First-principles data

Task: estimate the r2SCAN+rVV10 result for Nd-substituted m-phase HfO2 (P21/c) with a Nd cation fraction of 6.25% and a compensating O-vacancy fraction of 1.56% (clamped to the polar phase's (001) plane at 0% biaxial strain, in its own lowest orientation, one quasi-random Hf30Nd2O63 cell) (remark: not checked against measurements).
Answer: min(apc, bpc, cpc) 5.041 Å, intermediate pseudocubic lattice parameter 5.258 Å and longest edge of the pseudocubic cell 5.262 Å

Q: What does r²SCAN give for HfO2 + 6.25 at.% La (cation basis), orthorhombic Pbca, antipolar, with 1.56% of O sites empty to balance the dopant charge (clamped to the polar phase's (111) plane at 0% biaxial strain, in its own lowest orientation, one quasi-random Hf30La2O63 cell) (remark: not checked against measurements)?
A: The min(apc, bpc, cpc) is 5.038 Å, the intermediate pseudocubic lattice parameter is 5.103 Å and the longest edge of the pseudocubic cell is 5.266 Å.